Calculated properties

Compound, Space group, System, Functional, Result, experiment
monoclinic Bi₃SbSe₂Te₄, Pm, "(010) biaxial strain, ε = -1%", evGW0@r2SCAN, calculated smallest direct gap 0.455 eV, -
orthorhombic POI₃, Pmn2₁, -, rev-vdW-DF2, calculated smallest direct gap 1.793 eV, -
CaIrO3-type magnesium metasilicate, -, -, PBE0, calculated smallest direct gap 7.790 eV; median energy of the optical transitions 16.36 eV, "MgSiO3 (enstatite, Pbca): band gap = 8.8 eV (300 K, normal-incidence specular reflectance)"
monoclinic lead tetrabromide (PbBr₄), C2/c, at 8 GPa, GW (G0W0@HSE06), calculated smallest direct gap 2.320 eV, -
triclinic C₁₄H₁₄N₄O₄, P1̄, "+3% biaxial strain parallel to (001), zero out-of-plane strain", PBEsol+D3(BJ), calculated smallest direct gap 1.499 eV, -
C4H8N3O4P, P1, -, MN12-SX, calculated smallest direct gap 4.729 eV, -
LiLa2AgO2Te2, P-4m2, -, WC, calculated smallest direct gap 1.838 eV, -
cubic ZnN₂O₆, Pa3̄, "ε_[110] = -2.4%, uniaxial", DFT-LDA, calculated smallest direct gap 3.308 eV, -